Simulation summary

| Formula | Case | Theory | Remark | Result |
|---|---|---|---|---|
| surface-hydroxylated m-HfO₂(1̄11) (2.3 OH_t and 2.3 OH_br per nm²) | surface Hf atom (bonded to 5 O, and to F of the adsorbate; 2.0 Å below the adsorbate-free surface's top heavy atom) beside reacted NF3 (split into FN (on O) and 2 × F (on Hf)), surface coverage 0.76 nm⁻² | PBEsol ΔSCF on r²SCAN+rVV10 geometries | its lab check passed, but had no case like this; its calibration, in a metal, may not carry over; other products may be lower; less sure for a transition metal in a compound | Hf 4f7/2 XPS binding energy referred to the vacuum level of the surface before adsorption and calibrated to a single measured peak 21.38 eV |
| the aqueous cleavage of the Si-N bond of Si(NH2)3-N(SiH3)2 (a cluster model of silicon nitride) by water (helped by ethylenediamine) | 3 further explicit waters, etchant at 1 mol/L, a second alternative to the lowest path found, associative path | r²SCAN-D4/SMD//B3LYP-D4 | this method missed its lab check; ωB97M-V's Si-N barriers are far below those from measured etch rates | Gibbs free energy of activation ΔG‡ at 25 °C for the greatest climb from the reactants or any previously reached minimum 76.6 kJ/mol |
| OH-covered Cu₂O(100) (5.6 bridging OH per nm²), a model for native Cu oxide | bis(cyclopentadienyl)cobalt adsorbed, surface cell area 1.43 nm² | transition-state theory on r²SCAN+rVV10 | not checked against measurements | Arrhenius Ea for molecular desorption at 250 °C 0.69 eV; log10 of the prefactor of molecular desorption in s⁻¹ at 250 °C 16.9; lg(k_des/s⁻¹), molecular desorption, T = 150 °C 8.7; lg(k_des/s⁻¹), molecular desorption, T = 250 °C 10.3; lg(k_des/s⁻¹), molecular desorption, T = 350 °C 11.3; lg(k_des/s⁻¹), molecular desorption, T = 450 °C 12.1 |
| gaseous Ge(SiCl3)Cl3 | name: trichloro(trichlorosilyl)germane | ωB97M-V//ωB97X-D3(BJ) | not checked against measurements | adiabatic ionization energy 9.96 eV; electron affinity at the fixed neutral geometry 0.32 eV; EA_adiab 1.85 eV; VDE (anion) 3.70 eV |
| amorphous In-Ga oxide (In:Ga = 2:1) | O atom (bonded to 3 In; 2.98 Å from the defect) at an O vacancy (charge +2; the missing O was bonded to 1 In and 2 Ga; nearest metals Ga at 2.1 Å, In at 2.4 Å, Ga at 2.6 Å, In at 3.3 Å and In at 3.3 Å) | r2SCAN meta-GGA | not checked against measurements; a learned potential made the glass; without the cell's charged background, about 0.2 eV higher per unit of positive charge; with the core hole its sign may differ | O 1s BE shift (initial state only) vs. mean O BE of the defect-free film 0.01 eV; initial-state ΔBE(O 1s) vs. the same atom without the defect 0.16 eV |
| the gas-phase dissociative electron attachment e⁻ + GeFBr → GeBr + F⁻ | - | B2GP-PLYP-D3(BJ)//ωB97X-D3(BJ) | not checked against measurements | 0 K thermochemical threshold energy 2.00 eV |
| perovskite phase of BaTiO₃ | (001) film clamped to the lattice of SrVO3, space group P4mm, pseudocubic axes a ≤ b, single domain at 0 K and fixed strain | r²SCAN+rVV10 with PBEsol's Born charges and ε∞ | this method missed its lab check; the cell is polar, so this may be a frozen ferroelectric's response; r2SCAN+rVV10 missed a lab check of how strain shifts anatase's soft mode | field-induced polarization perpendicular to the film at 1 MV/cm, for the softer field polarity 1.37 μC cm⁻²; energy-storage density W at 1 MV/cm normal to the film in the softer sense 0.70 J/cm³ |
| gas-phase dissociation W(SiMe3)F5⁺ (rearranged) → WF5 + SiMe3⁺ | - | ωB97M-V//ωB97X-D3(BJ) | not checked against measurements | ΔE_diss(0 K) 1.33 eV |